First-principles data

Crystal & Case & Theory & Remark & B_H [GPa] & Hill-averaged shear modulus [GPa] \\
\hline
Pca2₁ HfO2 with In on 6.25% and Ta on 6.25% of the cation sites & stress-free, Hf28In2Ta2O64 SQS supercell, one configuration & DFT-LDA & not checked against measurements & 232 & 116 \\
Pca2₁ HfO2 with Sc on 6.25% and W on 3.12% of the cation sites & stress-free, Hf29Sc2WO64 SQS supercell, one configuration & DFT (r2SCAN) & not checked against measurements & 209 & 114 \\
polar orthorhombic (Pca21) Hf0.5Zr0.5O2 with Cd on 9.38% of the cation sites and compensating vacancies on 4.69% of the O sites & stress-free, one quasi-random Zr15Hf14Cd3O61 cell & DFT (PBEsol) & not checked against measurements; the polar phase is strongly distorted; a more distorted form of the stress-free polar phase is lower & 192 & 73 \\
cerium-doped ZrO2 in the polar Pca2_1 phase, Ce on 9.38% of cation sites & stress-free, Zr29Ce3O64 SQS supercell, one configuration & r2SCAN+rVV10 & not checked against measurements & 209 & 102 \\
polar orthorhombic (Pca21) Hf0.5Zr0.5O2 with Gd on 6.25% of the cation sites and F on 3.12% of the anion sites & stress-free, one quasi-random Hf15Zr15Gd2O62F2 cell & DFT (PBEsol) & not checked against measurements & 208 & 102 \\
monoclinic (P21/c) Hf0.5Zr0.5O2 with Gd on 6.25% of the cation sites, Ce on 3.12% of the cation sites and compensating vacancies on 1.56% of the O sites & stress-free, one quasi-random Zr15Hf14Gd2CeO63 cell & r2SCAN+rVV10 & not checked against measurements & 172 & 85 \\
Ga-Ta co-doped m-ZrO2 (P21/c), 12.5 cat% Ga and 12.5 cat% Ta & stress-free, Zr24Ga4Ta4O64 SQS supercell, one configuration & r2SCAN+rVV10 & not checked against measurements & 201 & 82 \\
polar orthorhombic (Pca21) Hf0.5Zr0.5O2 with Ga on 6.25% of the cation sites and F on 3.12% of the anion sites & stress-free, Hf15Zr15Ga2O62F2 SQS supercell, one configuration & hybrid DFT (HSE06) & not checked against measurements & 191 & 100 \\
polar orthorhombic (Pca21) ZrO2 with Tm on 12.5% of the cation sites and compensating vacancies on 3.12% of the O sites & stress-free, one quasi-random Zr28Tm4O62 cell & DFT (PBEsol) & not checked against measurements & 198 & 78 \\
Si-doped polar orthorhombic (Pca2_1) ZrO2 with Si on 6.25% of the cation sites and uncompensated vacancies on 1.56% of the O sites & stress-free, Zr30Si2O63 SQS supercell, one configuration & DFT-LDA & not checked against measurements & 204 & 89 \\
polar Pca2₁ ZrO2 containing Pb on 9.38% of cation sites together with compensating O-site vacancies on 4.69% of O sites & stress-free, Zr29Pb3O61 SQS supercell, one configuration & DFT-LDA & not checked against measurements & 170 & 85 \\
polar orthorhombic (Pca21) HfO2 with Y on 12.5% of the cation sites and F on 6.25% of the anion sites & stress-free, Hf28Y4O60F4 SQS supercell, one configuration & DFT (PBEsol) & not checked against measurements & 212 & 103 \\
polar Pca2₁ HfO2 containing Cd on 9.38% of cation sites together with compensating O-site vacancies on 4.69% of O sites & stress-free, Hf29Cd3O61 SQS supercell, one configuration & DFT (PBEsol) & not checked against measurements & 202 & 87 \\
polar Pca2₁ HfO2 containing Er on 18.8% of cation sites together with compensating O-site vacancies on 4.69% of O sites & stress-free, Hf26Er6O61 SQS supercell, one configuration & r2SCAN+rVV10 & not checked against measurements; the polar phase is strongly distorted & 214 & 92 \\
HfO2 with the monoclinic P21/c structure, N incorporated on 6.25% of anion sites, O-site vacancies (3.12%) providing charge compensation & supercell of Hf32O58N4, σ_ij = 0 for all components & r2SCAN+rVV10 & not checked against measurements & 221 & 103 \\
Pca2₁ Hf0.5Zr0.5O2 with In on 3.12% and Ta on 3.12% of the cation sites & stress-free, Hf15Zr15InTaO64 SQS supercell, one configuration & DFT-LDA & not checked against measurements & 228 & 113 \\
Pca2₁ Hf0.5Zr0.5O2 with In on 6.25% and Ta on 6.25% of the cation sites & stress-free, Hf14Zr14In2Ta2O64 SQS supercell, one configuration & r2SCAN+rVV10 & not checked against measurements & 213 & 112 \\
polar orthorhombic (Pca21) Hf0.5Zr0.5O2 with Si on 3.12% of the cation sites and uncompensated vacancies on 3.12% of the O sites & stress-free, one quasi-random Zr16Hf15SiO62 cell & DFT (r2SCAN) & not checked against measurements & 194 & 103 \\
Pca2₁ ZrO2 with Sr on 6.25% and Mo on 6.25% of the cation sites & stress-free, Zr28Sr2Mo2O64 SQS supercell, one configuration & r2SCAN+rVV10 & not checked against measurements; uncertain, as one strain is very soft & 166 & 90 \\
Al–Si co-doped polar o-phase Hf0.5Zr0.5O2 (Pca2_1) with Al on 12.5% and Si on 6.25% of cation sites, compensated by vacancies on 3.12% of O sites & stress-free, Hf13Zr13Al4Si2O62 SQS supercell, one configuration & r2SCAN+rVV10 & not checked against measurements; the polar phase is strongly distorted; uncertain, as one strain is very soft & 144 & 54 \\
Y–Sc co-doped polar o-phase Hf0.5Zr0.5O2 (Pca2_1) with Y on 6.25% and Sc on 6.25% of cation sites, compensated by vacancies on 3.12% of O sites & stress-free, Hf14Zr14Y2Sc2O62 SQS supercell, one configuration & DFT (r2SCAN) & not checked against measurements; the polar phase is strongly distorted & 161 & 71 \\
Y-V co-doped m-ZrO2 (P21/c), 3.12 cat% Y and 3.12 cat% V & stress-free, Zr30YVO64 SQS supercell, one configuration & r2SCAN+rVV10 & not checked against measurements & 155 & 82 \\
t-Hf0.25Zr0.75O2:Ba (P42/nmc) with 6.25% Ba on the cation sublattice and 3.12% charge-compensating V_O on the O sublattice & stress-free, Zr23Hf7Ba2O62 SQS supercell, one configuration & r2SCAN+rVV10 & not checked against measurements; the tetragonal cell is distorted, and is tetragonal only on average & 190 & 56 \\
Si-doped polar orthorhombic (Pca2_1) HfO2 with Si on 3.12% of the cation sites and uncompensated vacancies on 1.56% of the O sites & stress-free, Hf31SiO63 SQS supercell, one configuration & DFT (PBEsol) & not checked against measurements & 213 & 106 \\